Simulation summary

## Hf4GeC2P in P-6m2, (11-20) facet, 8.3 Å slab
HSEsol results
computed electronic band gap: 0.00 eV

## TiTaAlN in P-6m2
GAM results
near-Fermi-level density of states (DOS, window half-width ≈ 0.2 eV): 0.404 states/eV per atom

## Na2Ba2SeSF2 in Imma
PBEsol results
formation energy per atom: -2.37 eV per atom

## intermetallic Sc3Pd2NiSn3 in P-62m, neutral native scandium interstitial, cell size N_atoms = 27
BEEF-vdW results
near-Fermi-level density of states (DOS, window half-width ≈ 0.4 eV): 0.516 states/eV per atom

## Bi8Te9S3 in Pm
HSE06+D3 results
computed electronic band gap: 1.18 eV

## Au5AgSb (gold silver antimonide) in P4/mmm, neutral antisite gold on the silver sublattice, 28-atom simulation cell, with respect to the elemental phases
PBEsol results
energy of formation: 0.14 eV

## NaCsPo in P4/nmm
HSE06 results
computed direct band gap: 2.122 eV

## intermetallic Ir3Pt in P4/mmm, (110) facet, 3.8 Å slab
HSE06 results
remark: doubtful: it includes the strain energy of another functional's geometry
E_surf: 2.94 J/m²

## Zr2Ta2Rh in I4/mmm, (110) surface, 9.4 Å film
BLYP results
near-Fermi-level density of states (DOS, window half-width ≈ 0.2 eV): 0.989 states/eV per atom

## intermetallic Zr3PtCu2Al3 in P-62m, (10-10) facet, 5.7 Å slab
r2SCAN+SOC results
near-Fermi-level density of states (DOS, window half-width ≈ 0.2 eV): 0.938 states/eV per atom

## Fe6Al2B (iron aluminum boride) in P-62m, neutral nitrogen interstitial, cell size N_atoms = 27
r2SCAN results
near-Fermi-level density of states (DOS, window half-width ≈ 0.4 eV): 0.475 states/eV per atom
DOS spin polarization near EF: -45.32 %
net spin magnetic moment per cell: 42.45 μB
maximum local spin moment: 2.695 μB

## ZrSiO4 (zirconium orthosilicate) in Pmn21
SevenNet-0 (machine-learned potential) results
formation energy per atom: -2.73 eV per atom
experiment: ZrSiO4 (zircon, I41/amd): formation enthalpy = -3.5125 eV/atom (298 K)

## intermetallic MoFe4Pt in F-43m, neutral antisite iron on the platinum sublattice, cell size N_atoms = 24
r2SCAN results
remark: doubtful
average displacement of first-nearest-neighbor atoms away from the defect site: -0.010 Å
largest displacement of a host atom: 0.028 Å

## YTaO4 (yttrium orthotantalate) in I41md, (100) facet, 10.4 Å slab
PBEsol results
VBM depth below vacuum: 6.65 eV

## HfTiP (hafnium titanium phosphide) in P31m, hafnium-site scandium, 1 out of 9
r2SCAN results
near-Fermi-level density of states (DOS, window half-width ≈ 0.4 eV): 0.733 states/eV per atom

## SrPdZnGe2 in I-4m2, neutral Zn-on-Pd antisite, 25-atom cell, from the pure elements
SevenNet-l3i5 (machine-learned potential) results
energy of formation: 0.72 eV